We ran BEEF-vdW on rev-vdW-DF2 geometries on an ordered monolayer of the phosphonic acid C7H9O3P (R-PO(OH)2 → RPO3H* + H*, R = benzyl, H* on a surface anion) on bare rutile SnO2(110) (remark: not checked against measurements; sensitive to the slab's thickness; a small difference, which magnifies errors; at one density or more, a proton has passed between the heads, so the equation gives their average form; at one density or more, protons moved, so the layer isn't quite the equation's product) and found that its incremental reaction energy per added molecule (2.33 → 3.11 nm⁻², negative if exothermic) is -1.6 eV.